Ga4Co3 (space group #12); HISS; calculated electronic band gap 0.00 eV